Simulation summary

amorphous mixed oxide of indium, gallium and zinc in the atomic proportions 1:1:2, In atom (neighbours O at 2.09, 2.14, 2.15, 2.24 and 2.27 Å; nearest metal Zn at 2.83 Å; 2.19 Å from the defect) at an O vacancy (charge +1; the missing O was bonded to 1 In, 1 Ga and 2 Zn; nearest metals Zn at 1.8 Å, Ga at 1.9 Å, In at 2.2 Å, Zn at 2.4 Å and In at 3.4 Å) | HSE06 on r²SCAN geometries (remark: a learned potential made the glass; it may ionize in a larger cell; this form is never the stable one in HSE06) | s contribution to the local spin moment in the PAW sphere 0.008 electrons | p-projected spin density integrated over the atomic PAW sphere 0.012 electrons | atomic d spin population ρ_d within the PAW radius 0.007 electrons
amorphous Al2O3 with 7.2×10¹⁴ F atoms/cm², reaction Al* + 3 F* + 3 CH4(g) → Al vacancy + Al(CH3)3(g) + 3 HF(g) at a top Al atom (originally bonded to 2 O and 2 F), A = 1.11 nm² per surface cell | ωB97M-V//r²SCAN+rVV10 (remark: r2SCAN+rVV10 missed its lab check on which materials etch; one patch of a glass that a learned potential made; the surface is metastable, as it has a lower form) | energy change of the overall reaction per etched atom 8.94 eV
N on O's site in amorphous In2O3, at an O site originally bonded to In at 2.12 Å, In at 2.13 Å, In at 2.26 Å, In at 2.36 Å | DD-PBE0 (remark: a learned potential made the glass; not checked against measurements, and a related check on crystals missed; one site in one model) | E_c − ε(+/-) 0.76 eV | ε(+/-) − E_v 1.74 eV
O-site vacancy in amorphous quaternary In–Ga–Zn–O, In:Ga:Zn = 3:1:1, S6 (168-atom structural model) | HSE06 (relaxed in HSE06) (remark: a learned potential made the glass; not checked against measurements) | long-range diffusion barrier relative to the most stable site, q = +2 1.80 eV
otherwise H-covered Si(001)-2×1 with rebonded SB steps, reaction Br* + H* → HBr(g) (recombinative desorption) at the two atoms of the upper terrace's last dimer (Ge-Br and Ge-H), 4.73 nm² cell | transition-state theory on rev-vdW-DF2//r²SCAN+rVV10 (remark: r2SCAN+rVV10 missed its lab check on barriers; a lower path may exist; the products lie above the transition state; the saddle may be that of another motion) | common logarithm of the reaction rate constant over the barrier (s⁻¹) at T = 400 °C 1.4 | common logarithm of the reaction rate constant over the barrier (s⁻¹) at T = 600 °C 4.4 | common logarithm of the reaction rate constant over the barrier (s⁻¹) at T = 800 °C 6.3 | common logarithm of the reaction rate constant over the barrier (s⁻¹) at T = 1000 °C 7.6
a-SiC:H (42 at.% H, Si40C44H60), reaction Si-Si + NH3 → Si-NH2 + H-Si of one molecule with one Si-Si bond, single representative site, bond length 2.21 Å, nearest neighbors 1 H, 2 C and 1 Si for the attacked Si and 3 C and 1 Si for the leaving Si, whose other bonds lie at 88°, 100° and 115° to the breaking bond | r²SCAN on r²SCAN+rVV10 geometries (remark: barely checked against measurements; the glass is a bond-switching model; other bonds change too; probably about 0.2 eV too low, to judge by coupled cluster on molecules; the attacked bond doesn't fully break) | ΔE‡ (relative to the separated gas molecule and glass) 3.15 eV | reaction barrier measured from the molecule's most stable state beside the bond 2.97 eV
Ru(0001)-(2×2) with 0.25 ML of O in hcp sites, C atom (bonded to 3 H and Pt; one of 2 alike) of intact adsorbed Pt(MeCp)Me3, θ = 0.99 nm⁻² | RPBE ΔSCF on r²SCAN+rVV10 geometries (remark: not checked against measurements; partly dissociated, with a bond stretched by over 18%) | C 1s core-level shift (CLS) referenced to C bonded to 3 H and Pt in a free MeCpPtMe3 molecule, with the adsorbate-free substrate's work function added -0.26 eV
gaseous TiCl3(NC4H8), name: trichloro(pyrrolidino)titanium | PBE0-D3(BJ)//ωB97X-D3(BJ) (remark: not checked against measurements) | IP_vert 8.92 eV | vertical electron affinity 1.49 eV | adiabatic electron affinity 2.05 eV | anion vertical electron detachment energy (VEDE) 2.50 eV
Mo(CO)6 adsorbed on Mo(111) | RPBE//rev-vdW-DF2 (remark: the same calculation in rev-vdW-DF2 missed its lab check) | E_ad (negative = bound) -1.82 eV | ΔE_f [Mo(s), CH4(g), H2O(g), H2(g) reference] 9.95 eV
bare Ir(111), Ga atom (bonded to 3 C) of intact adsorbed GaMe3, coverage 0.98 per nm² | r²SCAN ΔSCF on r²SCAN+rVV10 geometries (remark: not checked against measurements; at best metastable, as a reacted form is lower; a charge-transfer final state, so the main line may lie higher) | core-level Ga 2p3/2 binding-energy shift (relative to Ga bonded to 3 C in gaseous GaMe3, after adding the adsorbate-free surface's work function) -0.47 eV | final-state (screening) part of the Ga 2p3/2 shift (relative to Ga bonded to 3 C in gaseous GaMe3, after adding the adsorbate-free surface's work function) -2.02 eV
BCl3 adsorbed on Ge(100)-(2×1), with one OH and one H on each dimer, and every OH on the same side of the row, coverage 0.78 per nm², intact | r²SCAN+rVV10 (remark: at best metastable, as a reacted form is lower in r2SCAN+rVV10) | E_def(surface) 0.43 eV | energy cost of distorting the adsorbate from its free geometry to its adsorbed geometry 1.41 eV | adsorbate-surface interaction energy relative to the deformed fragments -3.29 eV | nonlocal dispersion component of E_ads -0.34 eV | change in zero-point energy upon adsorption 0.02 eV | maximum adsorbate vibrational wavenumber (harmonic approximation) 998 cm-1
a free-standing (210) film of 3 cation layers cut from antipolar orthorhombic (Pbca) HfO2, indexed on a 10.0 × 5.2 × 5.0 Å cell, bare | r²SCAN+rVV10 (remark: not checked against measurements; it may have no barrier to the lower form; only metastable) | E_surf (mean of both faces) 2.27 J/m² | ΔE_tot w.r.t. the bulk P21/c phase 1740.2 meV per cation | energy relative to the most stable structure found for this film 222 meV per cation | magnitude of the vacuum-level offset between the two faces 0.03 eV